First-principles data

Q: What does rev-vdW-DF2 give for the band of the Ge-Si stretch of SiH3 bonded to Ge (mixed with the motion of the slab's own bonds; one mode per cell) at the reacting site before the step SiH3* → SiH* + H2(g) (at two bonded surface atoms (Ge-SiH3 and Ge-H)) on otherwise hydrogen-covered silicon (110) face (1.3 nm² per periodic cell)?
A: The mean bond length ⟨r⟩ of the stretching bonds is 2.406 Å.

Q: What does rev-vdW-DF2 give for the band of the C-H stretch of CH bonded to two C and Hf (5 modes per cell) at the reacting site before the step O-H* + O-Hf(C5H5)(NMe2)2* → (O)2Hf(C5H5)(NMe2)* + HNMe2 (earlier: HfCp(NMe2)3 binds at O-H and loses NMe2 as HNMe2) on amorphous SiO$_2$ surface with 4.1 OH groups per nm² (1.5 nm² per periodic cell) (remark: one small patch, and a learned potential made the glass)?
A: The mean bond length ⟨r⟩ of the stretching bonds is 1.089 Å.